{"compound": "ordered NaSn₀.₅Ge₀.₅Cl₃", "space_group": "R3", "system": "-0.5% axial strain in the [11̄00] direction", "method": "DFT (PBEsol)", "static dielectric constant": 10.9}
{"compound": "LiC2O2", "space_group": "C2/m", "system": "+1% biaxial strain in the (010) plane", "method": "DFT (PBEsol)", "theoretical smallest direct gap [eV]": 2.505}
{"compound": "Hg4S2SeTe", "space_group": "Cm", "method": "DFT (PBEsol)", "density [g/cm³]": 9.579, "mean distance to the nearest neighbour [Å]": 2.627, "lattice constant a [Å]": 13.44, "lattice constant b [Å]": 3.976, "lattice constant c [Å]": 7.108, "β of the conventional cell [°]": 101.6}
{"compound": "ordered SrBr₀.₂₅Cl₀.₇₅I", "space_group": "P1", "method": "rVV10", "mean distance from Cl to its 3 nearest neighbours [Å]": 2.905}